Computed values

According to r2SCAN+rVV10, the reaction Si-C + NH3 → Si-NH2 + H-C of one molecule with one Si-C bond in hydrogenated amorphous silicon carbide (SiC:H) with 42% H (modelled as Si40C44H60) (at one 1.88 Å bond picked as typical, with the attacked Si bonded to 4 C, and the leaving C to 2 H and 2 Si at angles of 107°, 108° and 111° to the bond, at the transition state) (remark: the glass is a bond-switching model) has an imaginary wavenumber with the rest of the glass held still of 190 cm-1, a distance from the attacked Si to the leaving C of 3.02 Å, a distance from the attacked Si to the molecule's N of 1.90 Å, a distance from the molecule's N to the transferred H of 1.02 Å and a distance from the leaving C to the transferred H of 2.06 Å. According to r2SCAN+rVV10, the reaction Si-O + HF → Si-F + H-O of one molecule with one Si-O bond in P2O5-SiO2 glass with an atomic ratio Si:P of 8:1 (model composition Si₃₂P₄O₇₄) (at the saddle point, for one site chosen for a low-lying TS (bond length 1.62 Å, attacked Si neighbors: 4 O, leaving O neighbors: 2 Si, Si–O–Si angle: 132°)) (remark: the glass is a bond-switching model) has an imaginary wavenumber with the rest of the glass held still of 645 cm-1, a distance from the attacked Si to the leaving O of 1.78 Å, a distance from the attacked Si to the molecule's F of 1.92 Å, a distance from the molecule's F to the transferred H of 1.16 Å and a distance from the leaving O to the transferred H of 1.22 Å. According to r2SCAN+rVV10, the reaction Si-C + H2O → Si-OH + H-C of one molecule with one Si-C bond in SiOCN glass (H atomic fraction 11%, model stoichiometry Si₄₀O₄₀N₁₈C₁₀H₁₄) (at one 1.98 Å bond picked for a low transition state and for a low product, with the attacked Si bonded to 2 O, 1 N and 1 C, and the leaving C to 2 H and 2 Si at angles of 97°, 109° and 140° to the bond, at the transition state) (remark: the glass is a bond-switching model) has an imaginary wavenumber with the rest of the glass held still of 322 cm-1, a distance from the attacked Si to the leaving C of 2.47 Å, a distance from the attacked Si to the molecule's O of 1.80 Å, a distance from the molecule's O to the transferred H of 1.02 Å and a distance from the leaving C to the transferred H of 1.88 Å. At the r2SCAN+rVV10 level, the reaction Si-C + NH3 → Si-NH2 + H-C of one molecule with one Si-C bond in SiBCN glass (H atomic fraction 8%, model stoichiometry Si₂₈B₂₄N₅₄C₈H₁₀) (at one 1.77 Å bond picked for a low transition state and for a low product, with the attacked Si bonded to 2 N and 1 C, and the leaving C to 1 B and 2 Si at angles of 110° and 117° to the bond, at the transition state) (remark: the glass is a bond-switching model; the attacked bond doesn't fully break) shows an imaginary wavenumber with the rest of the glass held still of 1493 cm-1, a distance from the attacked Si to the leaving C of 1.90 Å, a distance from the attacked Si to the molecule's N of 1.77 Å, a distance from the molecule's N to the transferred H of 1.40 Å and a distance from the leaving C to the transferred H of 1.43 Å. At the r2SCAN+rVV10 level, the reaction Si-Si + HF → Si-F + H-Si of one molecule with one Si-Si bond in hydrogenated silicon-rich silicon nitride (SRN, a-SiN:H, H atomic fraction 13%) represented by Si₅₂N₅₆H₁₆ (at one 2.44 Å bond picked for a low product, with the attacked Si bonded to 3 N and 1 Si, and the leaving Si to 3 N and 1 Si at angles of 90°, 114° and 119° to the bond, at the transition state) (remark: the glass is a bond-switching model; the highest of 2 saddles; a higher saddle may lie on the way) shows an imaginary wavenumber with the rest of the glass held still of 752 cm-1, a distance from the attacked Si to the leaving Si of 2.82 Å, a distance from the attacked Si to the molecule's F of 2.75 Å, a distance from the molecule's F to the transferred H of 1.21 Å and a distance from the leaving Si to the transferred H of 1.87 Å. At the r2SCAN+rVV10 level, the reaction Ta-O + HF → Ta-F + H-O of one molecule with one Ta-O bond in amorphous Ta₂O₅ network (at the barrier top, for one 2.01 Å bond chosen for a low TS, joining the attacked Ta (5 O neighbours) and the leaving O (3 Ta neighbours, at 100° and 141° to the bond)) (remark: a learned potential made the glass; the attacked bond doesn't fully break) shows an imaginary wavenumber with the rest of the glass held still of 332 cm-1, a distance from the attacked Ta to the leaving O of 2.16 Å, a distance from the attacked Ta to the molecule's F of 2.22 Å, a distance from the molecule's F to the transferred H of 1.12 Å and a distance from the leaving O to the transferred H of 1.26 Å. At the r2SCAN+rVV10 level, the reaction Si-CH3 + HCl → Si-Cl + CH4 of one molecule with one Si-CH3 bond in OSG (SiCOH) with two methyl groups per three Si atoms (modeled as Si₂₇C₁₈O₄₅H₅₄) (at the saddle point for one representative bond, initial d(Si–C) = 1.85 Å, attacked Si bound to 3 O + 1 C, leaving C to 3 H + 1 Si, initial angles to the bond at C = 108°, 112°, 113°) (remark: the glass is a bond-switching model) shows an imaginary wavenumber with the rest of the glass held still of 264 cm-1, a distance from the attacked Si to the leaving C of 2.13 Å, a distance from the attacked Si to the molecule's Cl of 3.25 Å, a distance from the molecule's Cl to the transferred H of 2.47 Å and a distance from the leaving C to the transferred H of 1.13 Å. According to r2SCAN+rVV10, the reaction Si-Si + H2O → Si-OH + H-Si of one molecule with one Si-Si bond in a-Si:H with 10 at.% H (H₁₂Si₁₀₈ model) (at one 2.35 Å bond picked as typical, with the attacked Si bonded to 4 Si, and the leaving Si to 4 Si at angles of 98°, 100° and 102° to the bond, at the transition state) (remark: a learned potential made the glass; other bonds change too; the highest of 3 saddles) has an imaginary wavenumber with the rest of the glass held still of 1031 cm-1, a distance from the attacked Si to the leaving Si of 2.34 Å, a distance from the attacked Si to the molecule's O of 2.90 Å, a distance from the molecule's O to the transferred H of 1.50 Å and a distance from the leaving Si to the transferred H of 1.80 Å.